Simulation summary

## NaSc2AsO6 (space group R3, no. 146)
SevenNet-0 (machine-learned potential) results
bulk elastic modulus: 123 GPa

## VTa2Si2 (space group P4/mbm, no. 127)
MACE-MPA-0 (machine-learned potential) results
bulk elastic modulus: 222 GPa

## Ni4Ag5 (space group I4/mmm, no. 139)
EAM (force field) results
bulk elastic modulus: 117 GPa

## HfPdPb (space group F-43m)
r²SCAN results
bulk elastic modulus: 124 GPa

## CaLaGdCu6 (space group P63/mmc, no. 194)
PET-OMat-S (machine-learned potential) results
bulk elastic modulus: 63 GPa

## CoMn (space group P4/mmm, no. 123)
GGA-PBEsol results
bulk elastic modulus: 249 GPa

## MgCoSn (space group P4/nmm)
PET-OMat-S (machine-learned potential) results
bulk elastic modulus: 73 GPa

## Ta5Fe (space group P4/mmm, no. 123)
GGA-PBEsol results
bulk elastic modulus: 217 GPa